Compound  Symmetry  Case  Functional  Remark  Result
indium gallium zinc oxide  No. 10  Zn_Ga-Li_Zn associate, ordered-cation model, ground-state structure for each q  hybrid DFT (HSE06)  its two charges lie on unlike sites or axes; not checked against measurements  transition level above valence band (+1/0) 0.13 eV; pressure coefficient of the transition level's height above the valence band (+1/0) -2 meV/GPa; pressure coefficient of the transition level's depth below the conduction band (+1/0) 25 meV/GPa
substitutional Sb on the W site in freestanding 2H-WS2 monolayer  -  -  rev-vdW-DF2  such values missed their lab check  transition level above valence band (+1/0) -0.07 eV; transition level below conduction band (+1/0) 1.93 eV; transition level relative to the vacuum level (+1/0) -6.00 eV; transition level above valence band (0/-1) 0.85 eV; transition level below conduction band (0/-1) 1.02 eV; transition level relative to the vacuum level (0/-1) -5.08 eV
zirconium(IV) oxide  No. 29  Rh_Zr center  G0W0 from r²SCAN + r²SCAN relaxation energies  less sure for a partly filled d or f shell; the host's gap may be too narrow; not converged with the cell's size; not checked against measurements  transition level above valence band (0/-1) 2.07 eV; transition level above valence band (-1/-2) 3.64 eV; transition level above valence band (-2/-3) 4.08 eV
monoclinic HfO2  P21/c  interstitial Ti  G0W0 from r²SCAN + r²SCAN relaxation energies  a lower state may be missing; less sure for a partly filled d or f shell; the host's gap may be too narrow; not converged with the cell's size; not checked against measurements  transition level above valence band (+2/+1) 4.23 eV; transition level above valence band (+1/0) 4.95 eV; transition level above valence band (0/-1) 5.24 eV; transition level above valence band (-1/-2) 5.66 eV
4H-SiC  P63mc  Pt on C's site, on the 2a site with 4 Si neighbours at a mean 1.89 Å  hybrid DFT (HSE06)  spin-orbit coupling matters here, and is left out; less sure for a partly filled d or f shell; a charge may not be stable; the host's gap may be too narrow  transition level above valence band (+2/+1) 2.04 eV; transition level below conduction band (+2/+1) 1.10 eV; transition level above valence band (+1/0) 2.23 eV; transition level below conduction band (+1/0) 0.90 eV; transition level above valence band (0/-1) 3.13 eV; transition level below conduction band (0/-1) 0.01 eV
alpha-aluminum(III) oxide  -  Pd_i center  G0W0 from r²SCAN + r²SCAN relaxation energies  a lower state may be missing; the guest may have taken a host atom's site; less sure for a partly filled d or f shell; an unsure finite-size correction; the host's gap may be too narrow; not converged with the cell's size; not checked against measurements  transition level above valence band (+4/+3) 2.18 eV
N on S's site in free-standing monolayer MoS2 (2H) under 4% biaxial tension  -  -  hybrid DFT (HSE06)  such values missed their lab check  transition level above valence band (+1/0) -0.09 eV; transition level below conduction band (+1/0) 1.38 eV; transition level relative to the vacuum level (+1/0) -6.25 eV; transition level above valence band (0/-1) 0.87 eV; transition level below conduction band (0/-1) 0.41 eV; transition level relative to the vacuum level (0/-1) -5.28 eV
α-calcium difluoride  -  P_F center  hybrid DFT (HSE06)  the host's gap may be too narrow  transition level above valence band (0/-1) 6.03 eV; transition level below conduction band (0/-1) 3.41 eV; transition level above valence band (-1/-2) 7.22 eV; transition level below conduction band (-1/-2) 2.22 eV
sellaite (magnesium difluoride)  -  P_i center  hybrid DFT (HSE06)  a lower state may be missing; the host's gap may be too narrow; this method missed its lab check  transition level above valence band (0/-1) 6.43 eV; transition level below conduction band (0/-1) 3.04 eV; transition level above valence band (-1/-3) 8.24 eV; transition level below conduction band (-1/-3) 1.23 eV
rhombohedral yttrium oxide fluoride  -  Ti_i center  DD-RSH-CAM  a lower state may be missing; less sure for a partly filled d or f shell; the host's gap may be too wide; this method missed its lab check  transition level above valence band (+4/+3) 3.18 eV; transition level below conduction band (+4/+3) 5.34 eV; transition level above valence band (+3/+2) 3.46 eV; transition level below conduction band (+3/+2) 5.07 eV; transition level above valence band (+2/+1) 6.86 eV; transition level below conduction band (+2/+1) 1.66 eV
β-Si3N4  P63/m  Re on Si's site, net spin 0 μB at charge -1 and 1 μB at charge -2, in a metastable form at charge -1  DFT (r2SCAN)  one charge is never the lowest (negative U); this method missed its lab check  transition level above valence band (-1/-2) 2.10 eV; transition level below conduction band (-1/-2) 2.89 eV
anatase TiO2  I41/amd  Rh on Ti's site  r²SCAN with HSE06 band edges  less sure for a partly filled d or f shell; the host's gap is unsure  transition level above valence band (+2/+1) 1.18 eV; transition level below conduction band (+2/+1) 2.46 eV; transition level above valence band (+1/0) 1.57 eV; transition level below conduction band (+1/0) 2.07 eV; transition level above valence band (0/-1) 2.10 eV; transition level below conduction band (0/-1) 1.54 eV
gallium mononitride  -  Ga_N center, overall spin moment 1 μB when the defect charge is +3, 2 μB when it is +2, metastable arrangement when it is +2  DFT (r2SCAN)  one charge is never the lowest (negative U); this method missed its lab check  transition level above valence band (+3/+2) 0.31 eV; transition level below conduction band (+3/+2) 2.06 eV
ferroelectric lithium metaniobate  No. 161  H_O center  r²SCAN with HSE06 band edges + a polaron self-interaction correction  the host's gap is unsure; this method missed its lab check  transition level above valence band (+1/0) 4.19 eV; transition level below conduction band (+1/0) 0.84 eV
extra Ru atom in fluorosilicate glass (SiOF) with 7% F  -  mean of per-cell minimum-energy sites  HSE06 on r²SCAN geometries  not checked against measurements; the glass is a bond-switching model; inside a band  transition level above valence band (+3/+2) -0.64 eV
α-tin(II) oxide  -  Ti_i center  r²SCAN+rVV10 with HSE06 band edges  an unsure finite-size correction; a lower state may be missing; less sure for a partly filled d or f shell; a charge may not be stable; this method missed its lab check  transition level above valence band (+2/+1) 0.14 eV; transition level below conduction band (+2/+1) 0.13 eV